- Ga2B2N3Sb (Pmm2, orthorhombic): PET-OMAD-S (machine-learned potential) (remark: doubtful: it includes the strain energy of another functional's geometry) formation energy from the elements -0.25 eV per atom
- CdBe5Se6 (P3m1): PET-OMAD-S (machine-learned potential) formation energy from the elements -0.70 eV per atom
- Zr2SeTe3 (P3m1): PBE (remark: doubtful: it includes the strain energy of another functional's geometry) formation energy from the elements -0.92 eV per atom
- LN-type ZnTiO3: PW91 (remark: doubtful: it includes the strain energy of another functional's geometry) formation energy from the elements -2.38 eV per atom; vs lab value: ZnTiO3 (R-3): formation enthalpy = -309.1 kcal/mol (298 K)
- Si3P4 (Fd-3m, cubic): PBE (remark: doubtful: it includes the strain energy of another functional's geometry) formation energy from the elements 0.00 eV per atom
- InNb2AsS4 (P-3m1): PBEsol (remark: doubtful: it includes the strain energy of another functional's geometry) formation energy from the elements -0.86 eV per atom
- Au2Ga2SSe3 (P3m1, trigonal): PET-OMAD-S (machine-learned potential) (remark: doubtful: it includes the strain energy of another functional's geometry) formation energy from the elements -0.11 eV per atom
- CSiO4 (F-43m, cubic): PBEsol formation energy from the elements -1.74 eV per atom
- TiPdSi (F222, orthorhombic): PBE formation energy from the elements -0.43 eV per atom
- TiSi2C2Sn (P3m1): PBE (remark: doubtful: it includes the strain energy of another functional's geometry) formation energy from the elements 0.14 eV per atom
- KPt2S3 (R-3m): rSCAN (remark: doubtful: it includes the strain energy of another functional's geometry) formation energy from the elements -0.80 eV per atom
- YPbPO (P4/mmm, tetragonal): PBE formation energy from the elements -1.18 eV per atom